First-principles data

We ran r2SCAN+rVV10 on the (11-20) surface of InAlPAs (R3m) (8.1 Å film) and found that its theoretical direct band gap is 1.909 eV.
We ran DFT (PBE) on BaCuGaP2(100) (I-4m2, tetragonal) (5.9 Å film) and found that its N(E) within ~0.2 eV of EF is 0.285 states/eV per atom.
We ran HSE06 hybrid DFT on BaAl2Te4(100) (I422, tetragonal) (4.2 Å film) and found that its electron affinity (EA) is 2.89 eV.
We ran PBE+D3(BJ) on the (100) surface of Bi2O2S (I4/mmm) (7.6 Å film) and found that its ionization energy is 4.91 eV.
We ran DFT (PBEsol) on Ru2CoCu(110) (Pmmm, orthorhombic) (6.3 Å film) (remark: doubtful) and found that its work function is 5.11 eV.
When ordered Ga0.125Al0.875As (C2/m, monoclinic) is calculated with DFT (PBE), the N(E) within ~0.4 eV of EF is 0.254 states/eV per atom.
When neutral P_Al in ordered Ga0.5Al0.5P (R3m, rhombohedral) (28-atom cell) is calculated with DFT (PBE), the mean outward displacement of first-shell atoms from the defect site is 0.047 angstrom and the largest displacement magnitude among host-lattice atoms is 0.089 angstrom.
When Sc_W in ordered W0.5Mo0.5Se2 (P-6m2, hexagonal) (1 in 4) is calculated with rev-vdW-DF2 (remark: doubtful), the net magnetic moment of the simulation cell (spin only) is 0.154 Bohr magnetons and the largest local spin magnetic moment μ_spin is 0.023 Bohr magnetons.
When the (110) surface of TiSnSe4 (Imma) (8.0 Å film) is calculated with DFT (PBE), the mean nearest-neighbour distance is 2.542 angstrom, the vertical distance between the film's topmost and bottommost nuclei is 6.148 angstrom and the minimum interatomic distance is 2.432 angstrom.
We ran DFT (PBE) on ferroelectric lithium metaniobate(11-20) (10.4 Å film) and found that its ionization energy is 6.69 eV.
When lithium tetrathiophosphate (I-42m, tetragonal) is calculated with HSEsol, the theoretical Eg is 3.87 eV.
We ran DFT (PBE) on InGaPSb(11-20) (R3m, rhombohedral) (6.4 Å film) and found that its mean nearest-neighbour distance is 2.537 angstrom, its vertical distance between the film's topmost and bottommost nuclei is 5.242 angstrom and its minimum interatomic distance is 2.403 angstrom.
We ran DFT (PBEsol) on P_Si (site 3 of 5) in ordered Si0.5Ge0.2Sn0.3 (R3m, rhombohedral) (6.67% P) and found that its N(E) within ~0.4 eV of EF is 0.152 states/eV per atom.
We ran optB88-vdW on neutral Te_i in GST-124 (R3m, rhombohedral) (28-atom cell, from the pure elements) and found that its E_f is 2.16 eV.
We ran HSE06@PBE on a sheet of ordered Sn0.5Ge0.5S2 (I41/a, tetragonal) (2 layers) and found that its theoretical direct band gap is 2.515 eV.
We ran rev-vdW-DF2 on neutral Vac_C (site 2 of 2) in graphite (carbon) (P63/mmc, hexagonal) (36-atom cell) (remark: doubtful: the moment doesn't fit the electron count, so bands are partly filled on this k-mesh) and found that its theoretical E_gap (HOMO-LUMO) is 0.000 eV.